O_P (next to 1 Ga and 3 In) in InGaPAs (R3m) (1 out of 8) was studied in SevenNet-l3i5 (machine-learned potential), where its substitution energy equals -1.18 eV.
Within PET-MAD-S 1.6 (machine-learned potential), Pb_Bi in NiAs-type nickel bismuthide (P6_3/mmc) (1 out of 16) is found to have a substitution energy of 0.06 eV.
Within DFT-PBEsol, Fe_Ga in GaAl3N4 (P3m1) (1 out of 4) is found to have a substitution energy of 2.30 eV.
Within DFT-PBE, P_S (site 1 of 5) in Zn6S5Se (Cm) (1 out of 10) is found to have a substitution energy of 2.21 eV.
Within PET-OMat-S (machine-learned potential), Cd_In (site 1 of 2) in In2GaAs3 (P3m1) (1 out of 8) is found to have a substitution energy of 0.61 eV.
H_O (site 5 of 7) in Na2Mn3O7 (P-1) (1 out of 14) was studied in PBE+rVV10L (remark: doubtful: it includes the strain energy of another functional's geometry), where its substitution energy equals 3.52 eV.
Si_As in Li2Mg3As2S (P4/mmm) (1 out of 8) was studied in revPBE+D3(BJ) (remark: doubtful: it includes the strain energy of another functional's geometry), where its substitution energy equals 2.06 eV.
Within DFT-r2SCAN, Cl_Se (4-fold site) in CsAg4Se3 (P4/mmm) (1 out of 12) is found to have a substitution energy of -1.44 eV.
Within optB88-vdW, Cl_S (next to 2 Sn and 1 Ta) in TaSnS2Se2 (Pm) (1 out of 8) (remark: doubtful: it includes the strain energy of another functional's geometry) is found to have a substitution energy of -1.09 eV.
Zn_Si in CaGeSi (Cm) (1 out of 12) was studied in PET-MAD-S 1.6 (machine-learned potential), where its substitution energy equals 0.75 eV.
Within MACE-MPA-0+D3(BJ) (machine-learned potential), N_S (site 1 of 2) in Mo4S2Se5Te (P3m1) (1 out of 6) is found to have a substitution energy of 2.25 eV.
In_Si in c-silicon (1 out of 32) was studied in SCAN (remark: doubtful: it includes the strain energy of another functional's geometry), where its substitution energy equals 1.39 eV.
Within PET-OMAD-S (machine-learned potential), Sb_As (site 2 of 2) in Ta4As3P (C2) (1 out of 12) is found to have a substitution energy of 1.59 eV.
Within DFT-PBE, S substituting for F in rutile MgF2 (P42/mnm) (under +1.5% of biaxial strain in the (001) plane, 1 in 16) is found to have a substitution energy of 6.90 eV.
Within DFT-PBEsol, La substituting for Ba in Ba2ZrTiO6 (Fm-3m) (1 in 8) is found to have a substitution energy of -0.39 eV.
Te_P in molybdenum phosphide (P3m1) (1 out of 18) was studied in DFT-PBE, where its substitution energy equals 3.08 eV.
As_Ge in SiGe (R-3m) (biaxial ε∥ = -1% in (0001) ({111} in cubic indices), 1/14 substitution) was studied in MACE-MPA-0 (machine-learned potential), where its substitution energy equals 0.01 eV.
Within DFT-PBEsol, Bi_Ti (site 2 of 2) in titanium dioxide (Cmmm) (+3% (110) epitaxial strain, dopant fraction 1/8) (remark: doubtful: it includes the strain energy of another functional's geometry) is found to have a substitution energy of 6.68 eV.
Within DFT-PBE, Pb_In in 2H-copper indium oxide (P6_3/mmc) (1 out of 8) is found to have a substitution energy of 1.89 eV.
Cd_Hg in mercury selenide (P3_221) (1 out of 12) was studied in r2SCAN+D3(BJ), where its substitution energy equals -0.74 eV.
Within MACE-MPA-0+D3(BJ) (machine-learned potential), Ga_Sn in SnGeS4 (P3m1) (1 out of 4) is found to have a substitution energy of 0.10 eV.
N_O (next to 1 Cd and 3 Sn) in CdSn2O3 (C2/m) (1 out of 18) was studied in r2SCAN+rVV10 (remark: doubtful: it includes the strain energy of another functional's geometry), where its substitution energy equals 3.67 eV.
Zr_Hf in C15 HfW2 (Fd-3m) (1 out of 8) was studied in DFT-PBE (remark: doubtful: it includes the strain energy of another functional's geometry), where its substitution energy equals 0.06 eV.
Ta_Mo (site 1 of 4) in Mo4S4Se3Te (P3m1) (1 out of 12) was studied in PET-OMat-S+D3(BJ) (machine-learned potential), where its substitution energy equals -0.27 eV.
Within DFT-PBE, Bi_S in Pb2SSe (R-3m) (1 out of 7) (remark: doubtful: it includes the strain energy of another functional's geometry) is found to have a substitution energy of 2.26 eV.
Within DFT (LDA), F_O in hafnium oxide (P-3m1) (1 out of 18) (remark: doubtful: it includes the strain energy of another functional's geometry) is found to have a substitution energy of 1.44 eV.
Within DFT-r2SCAN, S substituting for Se (site 1 of 2) in α-AuSe (C2/m) (1 in 12) (remark: doubtful: it includes the strain energy of another functional's geometry) is found to have a substitution energy of 0.00 eV.
Within WC, Sn substituting for Al (site 1 of 2) in InAl2P3 (P3m1) (1 in 8) (remark: doubtful: it includes the strain energy of another functional's geometry) is found to have a substitution energy of 1.81 eV.
W_Ta in HfTaMoSi6 (P2) (1 out of 4) was studied in DFT-PBE (remark: doubtful: it includes the strain energy of another functional's geometry), where its substitution energy equals 0.75 eV.
Within PBE+D3(BJ), Bi_Se in Sn2S3Se (Pmc2_1) (1 out of 4) (remark: doubtful) is found to have a substitution energy of 1.40 eV.
Within DFT-PBE, Bi_Si in Ge3Si3N8 (R3) (1 out of 6) (remark: doubtful: it includes the strain energy of another functional's geometry) is found to have a substitution energy of 5.58 eV.
Si_In in monoclinic indium germanate (1 out of 6) was studied in PBE+D3(BJ) (remark: doubtful: it includes the strain energy of another functional's geometry), where its substitution energy equals -1.63 eV.